DFT results

Compound  Case  Functional  Remark  C_Q (e²qQ/h) of ⁶⁷Zn [MHz]
a-InGaZnO4 obtained at a quenching rate of 270 K ps⁻¹  Zn atom (bonded to 4 O; to 5 O without the defect; 2.58 Å from the defect) at interstitial H (charge -1; as a hydroxyl; nearest metals Zn at 2.5 Å, Ga at 2.6 Å, Zn at 2.6 Å, Ga at 2.8 Å and In at 2.8 Å)  HSE06 on r²SCAN geometries  such values missed their lab check; a learned potential made the glass; it may ionize in a larger cell; metals trap two of the electrons, and in HSE06 such forms are almost never as stable as charge +1  19.8